DFT results

r2SCAN+U run on perovskite iron(II) titanate (#62) finished: shear elastic modulus = 96 GPa, modulus of elasticity = 252 GPa
r2SCAN run on cubic Laves phase Co2Zr finished: shear elastic modulus = 76 GPa, modulus of elasticity = 199 GPa
r2SCAN+U run on Na2CuP2O7 (C2/c) finished: shear elastic modulus = 27 GPa, modulus of elasticity = 69 GPa
r2SCAN+rVV10 run on Rb2Te2 (rubidium telluride) (#189) finished: shear elastic modulus = 7 GPa, modulus of elasticity = 17 GPa
r2SCAN run on Th2CN (#166) finished: shear elastic modulus = 89 GPa, modulus of elasticity = 226 GPa
r2SCAN run on AlSrIO6 (#149) finished: shear elastic modulus = 56 GPa, modulus of elasticity = 144 GPa
r2SCAN run on Hf4BN2 (#63) finished: shear elastic modulus = 130 GPa, modulus of elasticity = 326 GPa
r2SCAN run on GdFeSi (gadolinium iron silicide) (#129) finished: shear elastic modulus = 52 GPa, modulus of elasticity = 129 GPa
r2SCAN run on V7Ge (vanadium germanide) (#200) finished: shear elastic modulus = 92 GPa, modulus of elasticity = 239 GPa
r2SCAN+U run on Fe2CaSi4O12 (#5) finished: shear elastic modulus = 68 GPa, modulus of elasticity = 172 GPa
r2SCAN+rVV10 run on NaAcS2 (sodium actinium sulfide) (#166) finished: shear elastic modulus = 24 GPa, modulus of elasticity = 59 GPa
r2SCAN+rVV10 run on Na2CaI4 (sodium calcium iodide) (#65) finished: shear elastic modulus = 9 GPa, modulus of elasticity = 22 GPa